Within PBEsol, NbW (Amm2, orthorhombic) (+1.6% [001] uniaxial strain, lateral dimensions fixed) is found to have a density of states within about 0.2 eV of the Fermi level of 0.630 states/eV per atom, an energy relative to the unstrained cell of 3.921 meV/atom and a uniaxial stress, positive in tension of 5.158 GPa.
Cu₃In₂Sb (P4/mmm, tetragonal) was studied in LAK, where its density of states within about 0.2 eV of the Fermi level equals 0.340 states/eV per atom.
Zn₄Cu₃ (I4/mmm, tetragonal) was studied in r2SCAN, where its density of states within about 0.2 eV of the Fermi level equals 0.215 states/eV per atom.
Within PBEsol, W4Ru2CoCu (Amm2) (+2% uniaxial strain along [001], other dimensions held) is found to have a density of states within about 0.2 eV of the Fermi level of 0.743 states/eV per atom and a uniaxial stress, positive in tension of 8.139 GPa.
Ta₂GaGe (P6₃/mmc, hexagonal) was studied in PBEsol, where its density of states within about 0.2 eV of the Fermi level equals 0.519 states/eV per atom.
Within optPBE-vdW, Sr₄CaZn (P4/mmm, tetragonal) (ε_biax = -2.4% in the (001) plane) is found to have a density of states within about 0.2 eV of the Fermi level of 1.121 states/eV per atom, an energy relative to the unstrained cell of 4.252 meV/atom and a mean in-plane stress, positive in tension of -0.691 GPa.
Within r2SCAN, LaNiO₃ (P4/mbm, tetragonal) is found to have a density of states within about 0.2 eV of the Fermi level of 0.117 states/eV per atom, a spin polarisation near the Fermi level of 99.40 % and a largest spin moment on one atom of 1.012 μB.
MnFe (P-3m1) was studied in HSE06, where its density of states within about 0.2 eV of the Fermi level equals 0.652 states/eV per atom.